Formula	System	Functional	Remark	Result
methylated a-SiO2 (SiOCH model) with 2.8 Si-CH3 and 1.4 OH per nm²	reaction O-H* + Ru(tmm)(CO)3 → O-Ru(CO)3(tmm·H)* (Ru(tmm)(CO)3 = tricarbonyl(trimethylenemethane)ruthenium) at a full inhibitor layer of (3-aminopropyl)triethoxysilane (bound by APTES + H* → SiC7H18NO2* + C2H6O; 0.7 per nm²), in-plane cell area 1.45 nm², pressure of the gas 10 Pa	transition-state theory on r2SCAN+rVV10	not checked against measurements; one patch of a glass that a learned potential made; the product can fall back, so it assumes a further step that takes 1 s; the slab may have a lower form; with estimated vibrations	log10 of the site-normalised net rate (s⁻¹) at 150 °C, parallel reactions not considered -13.7; log10 of the site-normalised net rate (s⁻¹) at 250 °C, parallel reactions not considered -13.7; log10 of the site-normalised net rate (s⁻¹) at 350 °C, parallel reactions not considered -13.7
wurtzite CoO(0001) with 5.7 bridging OH per nm² (a model of cobalt's native oxide), carrying the product of Ru(tmm)(CO)3 → C7H5O3Ru* + H* (by C-H scission, and then H2O leaves to the gas, taking the surface's OH with it)	H2 adsorbed, 1.40 nm² supercell	r2SCAN+rVV10	not checked against measurements; the precursor's own reaction is doubtful	energy of molecular adsorption, with negative values meaning bound -0.29 eV
bare Mo(110)	reaction C6H17N2Si* → CH2* + C5H15N2Si* at a full inhibitor layer of bis(dimethylamino)dimethylsilane (bound by SiMe2(NMe2)2 → SiC6H17N2* + ½ H2; 2.0 per nm²), 1.54 nm² cell	transition-state theory on optB88-vdW//r2SCAN+rVV10	r2SCAN+rVV10 missed its lab check on layers' densities and losses; the products may lie far above their lowest places; with estimated vibrations	common logarithm of the rate coefficient for the reverse process (per second) at 250 °C 8.5
bare copper(111)	dicarbonyl(cyclopentadienyl)cobalt adsorbed on a full inhibitor layer of aniline (bound by aniline → C6H6N* + ½ H2; 5.4 per nm²), in-plane cell area 1.48 nm², pressure of the gas 10 Pa	transition-state theory on optB88-vdW//r2SCAN+rVV10	not checked against measurements; with estimated vibrations	log10 of the equilibrium site occupancy (fraction of sites) by the intact molecule at 250 °C, neglecting reactions -8.9
amorphous HfO2 surface bearing 6.7 OH groups per nm²	reaction C5H10F3OSi* + H* → C5H11F3OSi at a full inhibitor layer of (dimethylamino)dimethyl(3,3,3-trifluoropropyl)silane (bound by SiMe2(C2H4CF3)(NMe2) + H* → SiC5H10F3* + C2H7N; 1.7 per nm²), 1.19 nm² supercell	transition-state theory on r2SCAN+rVV10	this method missed its lab check on layers' densities and losses; one patch of a glass that a learned potential made	Arrhenius activation energy for the forward reaction (250 °C) 0.73 eV; log10 of the forward Arrhenius prefactor in s⁻¹ at 250 °C 12.8; log10 k_fwd (k_fwd in s⁻¹) at 250 °C 5.8; Arrhenius activation energy for desorption of the gaseous product at 250 °C 1.57 eV; log10 of the prefactor of desorption of the gaseous product in s⁻¹ at 250 °C 19.5; log10 of the desorption rate constant of the gaseous product in s⁻¹ at 250 °C 4.4
amorphous Si3N4 with 4.3 F and 4.3 NH per nm²	tetrakis(tert-butoxo)hafnium adsorbed, 1.16 nm² cell	ωB97M-V//r2SCAN+rVV10	not checked against measurements; crowded by its periodic images; one patch of a glass that a learned potential made; the slab has a lower form	energy of molecular adsorption, with negative values meaning bound -1.41 eV
bare tungsten(110)	reaction [C6H6N]* + WF6 → F* + [C6H6N]WF5* at a full inhibitor layer of aniline (bound by aniline → C6H6N* + ½ H2; 2.7 per nm²), in-plane cell area 1.48 nm², pressure of the gas 10 Pa	transition-state theory on optB88-vdW//r2SCAN+rVV10	not checked against measurements; from a constrained structure, not a true saddle; with estimated vibrations	common logarithm of the rate coefficient for the reverse process (per second) at 400 °C 5.8
bare TiN(100) slab	reaction W(CO)6 → W(CO)5* + CO* at a full inhibitor layer of aniline (bound by aniline → C6H6N* + ½ H2; 4.5 per nm²), 1.78 nm² supercell	r2SCAN+rVV10	an unconfirmed saddle	Bader atomic charge of the Ti atom taking part in the reaction, at the transition state 1.88 e; Bader atomic charge of the W atom taking part in the reaction, at the transition state 1.58 e; Bader atomic charge of the C atom taking part in the reaction, at the transition state 1.14 e
amorphous Al2O3 surface bearing 7.2 OH groups per nm²	reaction MoF6 → MoF5* + F* at a full inhibitor layer of butylphosphonic acid (bound by BuPO3H2 + OH* → PC4H10O3* + H2O; 5.4 per nm²), less one molecule per cell,, 1.11 nm² supercell	optB88-vdW//r2SCAN+rVV10	not checked against measurements; a higher saddle may lie on the way; an unconfirmed saddle; one patch of a glass that a learned potential made; the reference layer relaxed to a lower form; the slab has a lower form	transition-state energy difference between the inhibited and uninhibited surfaces (inhibited − uninhibited, each at its best site) 0.93 eV
bare ruthenium(0001)	reaction Hf(NMe2)4 → C8H23HfN4* + H* (by C-H scission; Hf(NMe2)4 = tetrakis(dimethylamido)hafnium) at a full inhibitor layer of diethyl disulfide (bound by Et2S2 → 2 C2H5S*; 2.5 per nm²), less one molecule per cell,, in-plane cell area 1.57 nm², pressure of the gas 10 Pa	transition-state theory on r2SCAN+rVV10	not checked against measurements; an unconfirmed saddle; no path to this product was searched; with estimated vibrations	common logarithm of the rate coefficient for the reverse process (per second) at 250 °C 0.5
hydroxylated monoclinic ZrO2(-111), with 4.5 bridging OH per nm², carrying the product of O-H* + Ru(dmpd)2 → O-Ru(dmpd)* + Hdmpd	reaction Ru(dmpd)* + H2 → RuH* + Hdmpd, 1.33 nm² supercell	HSE06-D3(BJ)//r2SCAN+rVV10	not checked against measurements; a structure isn't fully relaxed; the precursor's own reaction is doubtful	reaction energy from the separated reactants to the separated products 3.14 eV; E_des of the gaseous product 3.09 eV
bare Cu(111) versus amorphous Ta2O5 with 4.7 OH per nm²	initial uptake of (cyclopentadienyl)trimethoxohafnium with no inhibitor, precursor at 10 Pa	transition-state theory on rev-vdW-DF2//r2SCAN+rVV10 (no better than guessing on published processes)	this method missed its lab check on sticking probabilities; first steps on ideal surfaces, not a film's selectivity; one patch of a glass that a learned potential made; the limits are for a further step that takes 1 s or no time; the slab has a lower form; this approach missed its lab check on selectivity	lower bound on the base-10 logarithm of the uptake rate on Cu(111) relative to Ta2O5 at 350 °C -8.4
Si0.5Ge0.5(100)-(2×1) slab with one H adsorbed on each atom of the surface dimers	reaction Si-H* + Hf(NEtMe)4 → Si-Hf(NEtMe)3* + HNEtMe (Hf(NEtMe)4 = tetrakis(ethylmethylamido)hafnium), in-plane cell area 1.22 nm², pressure of the gas 10 Pa	transition-state theory on HSE06-D3(BJ)//r2SCAN+rVV10	r2SCAN+rVV10 missed its lab check on sticking probabilities; crowded by its periodic images; one random arrangement of the alloy; with estimated vibrations	log10 of the surface reaction rate constant relative to the adsorbed state, k in s⁻¹, T = 250 °C 6.5
amorphous WO3 with 4.1 OH per nm² (a model of tungsten's native oxide), carrying the product of O-H* + Mo(NtBu)2(NMe2)2 → O-Mo(NtBu)2(NMe2)* + HNMe2	reaction Mo(NtBu)2(NMe2)* + H2 → MoH(NtBu)(NHtBu)(NMe2)*, 1.46 nm² cell	r2SCAN+rVV10	one patch of a glass that a learned potential made; the precursor's own reaction is doubtful	lower bound on the imaginary frequency of the transition state 1354 cm⁻¹
bare TaN(100) (cubic, distorted)	reaction aniline → NHPh* + H* (by N-H scission, with the H going to the surface's N), 1.54 nm² supercell	r2SCAN+rVV10	a structure isn't fully relaxed; the ideal slab's distortion is peculiar to this cell	d_TS(H–N) of the bond formed in the reaction 1.29 Å; d_TS(N–H) of the bond cleaved in the reaction 1.33 Å; lower bound on the imaginary frequency of the transition state 1479 cm⁻¹
bare Co(0001)	reaction C5H7O2* + H2O → Hacac + OH* at a full inhibitor layer of acetylacetone (enol) (bound by Hacac → C5H7O2* + ½ H2; 2.7 per nm²), 1.47 nm² cell	r2SCAN+rVV10	this method missed its lab check on layers' densities and losses	energy of the adsorbed products relative to the separated reactants 0.27 eV; reaction energy from the separated reactants to the separated products 0.77 eV; E_des of the gaseous product 0.50 eV